First-principles data

UZr2C3 (C2/m) was studied in r²SCAN, where its resistivity × mean free path (ρλ) equals 18.5 10⁻¹⁶ Ω m², its minimum ρλ over the transport axes equals 16.6 10⁻¹⁶ Ω m², its resistivity–mean free path product along the least favorable axis equals 19.7 10⁻¹⁶ Ω m² and its signed spin polarisation of the current (majority +, minority −) equals 0.00 %. Within r²SCAN, Ti2TaC2N (P6_3/mmc) is found to have a resistivity × mean free path (ρλ) of 37.5 10⁻¹⁶ Ω m², a minimum ρλ over the transport axes of 33.9 10⁻¹⁶ Ω m², a resistivity–mean free path product along the least favorable axis of 47.5 10⁻¹⁶ Ω m² and a signed spin polarisation of the current (majority +, minority −) of 0.00 %. Nb3GaSi5 (P3121) was studied in r²SCAN, where its resistivity × mean free path (ρλ) equals 28.9 10⁻¹⁶ Ω m², its minimum ρλ over the transport axes equals 23.7 10⁻¹⁶ Ω m², its resistivity–mean free path product along the least favorable axis equals 32.6 10⁻¹⁶ Ω m² and its signed spin polarisation of the current (majority +, minority −) equals 0.00 %. U4Zr5C9 (C2/m) was studied in r²SCAN, where its resistivity × mean free path (ρλ) equals 29.8 10⁻¹⁶ Ω m², its minimum ρλ over the transport axes equals 25.4 10⁻¹⁶ Ω m², its resistivity–mean free path product along the least favorable axis equals 35.0 10⁻¹⁶ Ω m² and its signed spin polarisation of the current (majority +, minority −) equals 0.00 %.